{"formula": "C12H8CoN4O2", "sg": "P21/c", "xc": "r²SCAN+rVV10", "electron mass 2° off the [101] direction [m₀]": 2.6, "effective electron mass in the b direction [m₀]": 3.5, "electron m* at 22° relative to the a axis [m₀]": 8.6}